First-principles data

We ran HSE06 hybrid DFT on Ag3In2I5 (space group C2/m) and found that its mean distance between the silver site and the 6 closest atoms is 3.142 Å.
When K2Ag2ZrSe4 (space group C2/m) is calculated with r2SCAN meta-GGA, the mean distance between the silver site and the 6 closest atoms is 2.741 Å.
We ran r2SCAN meta-GGA on K2AgTlI4 (space group P2/m) and found that its mean distance between the silver site and the 6 closest atoms is 3.218 Å.